Computed values

Calculations on In3P2As [P-3m1] (-0.5% uniaxial strain along [0001]) with r²SCAN+D3(BJ) yield a mean density of states in a window of roughly ±0.2 eV centred on EF of 0.448 states/eV per atom. Calculations on ordered KGaS1.5Te0.5 [P3m1] (under 1 GPa) with MGGAC yield a mean density of states in a window of roughly ±0.2 eV centred on EF of 0.549 states/eV per atom. Calculations on Cu3Au-type Pt3Ti with LDA (remark: doubtful) yield a mean density of states in a window of roughly ±0.2 eV centred on EF of 0.484 states/eV per atom. Calculations on Ti2W [I4/mmm] with HSE06 yield a mean density of states in a window of roughly ±0.2 eV centred on EF of 1.078 states/eV per atom and a mean carrier speed at the Fermi energy of 4.003 10⁵ m/s. With MS-PBEl, we obtain for TaRu3 [P6_3/mmc] a mean density of states in a window of roughly ±0.2 eV centred on EF of 1.229 states/eV per atom. Calculations on YCoIn5 [P4/mmm] with MS1 yield a mean density of states in a window of roughly ±0.2 eV centred on EF of 0.346 states/eV per atom. Calculations on Y2Ni2CSi2 [C2/m] (at 1.5 GPa) with r2SCAN yield a mean density of states in a window of roughly ±0.2 eV centred on EF of 0.597 states/eV per atom. Calculations on marcasite-type RuN2 with PBEsol yield a mean density of states in a window of roughly ±0.2 eV centred on EF of 0.402 states/eV per atom. With rev-vdW-DF2, we obtain for MgPb3SnSe5 [R3m] (on the lattice of MgPb3SnS5) a mean density of states in a window of roughly ±0.2 eV centred on EF of 0.027 states/eV per atom. With PBEsol, we obtain for InGa2NAs2 [Cm] a mean density of states in a window of roughly ±0.2 eV centred on EF of 0.090 states/eV per atom, a Hill shear modulus of 41.16 GPa, a VRH Young's modulus of 105.7 GPa, a Poisson's ratio νH in the Hill approximation of 0.284, a hardness (Vickers, empirical estimate) of 6.215 GPa and a polycrystalline longitudinal sound velocity of 4.827 km/s. Calculations on TaPd2Al [P4/mmm] with HSE06 yield a mean density of states in a window of roughly ±0.2 eV centred on EF of 0.469 states/eV per atom, a mean carrier speed at the Fermi energy of 6.524 10⁵ m/s, a Hill shear modulus of 76.10 GPa, a VRH Young's modulus of 202.0 GPa, a C11 of 269.9 GPa and a C12 of 140.7 GPa. With PBEsol, we obtain for Zn2Ga2Sn [P-3m1] a mean density of states in a window of roughly ±0.2 eV centred on EF of 0.387 states/eV per atom, a direction-averaged Drude plasma frequency of 9.290 eV, an unscreened plasma energy in the basal plane of 8.625 eV, an ωp ∥ c of 10.49 eV, a ρ × λ (directional average) of 7.694 10⁻¹⁶ Ω m² and a basal-plane ρλ of 8.857 10⁻¹⁶ Ω m².